Simulation summary

We ran r²SCAN molecular dynamics on the recoil ejection of GeH2 from the surface of Si0.5Ge0.5(100)-(2×1), with one H on each dimer atom, then modified (added HCl: 4.9 per nm²) (kick along the outward normal to the group GeH2 as a whole, which has 1 Ge-Si and 1 Ge-Ge bonds to the surface and whose Ge lies 3.36 Å below the highest atom, 1.22 nm² cell at 0 K, one trajectory after a recoil of 5.831 eV) and found that its rise of the GeH2 (at 13.99 fs) is 0.53 Å, its rise of the GeH2 (at 29.39 fs) is 1.03 Å, its rise of the GeH2 (at 49.19 fs) is 1.53 Å, its rise of the GeH2 (at 77.79 fs) is 2.01 Å, its rise of the GeH2 (at 123.2 fs) is 2.51 Å and its rise of the GeH2 (at 180.55 fs) is 3.01 Å.